DFT results

formula	system	theory	remark	Cl 2p3/2 core-level binding energy (CLBE, Fermi-level reference, aligned to one measured peak) [eV]
clean TiN(100) surface	Cl atom (bonded to Ti of the surface) of the adsorbed product of the step TiCl4 → TiCl3* + Cl*, 0.86 nm⁻² coverage	r2SCAN ΔSCF on r2SCAN+rVV10 geometries	its lab check passed, but had no case like this; not fully relaxed in its magnetic state; the product may have lower forms	197.95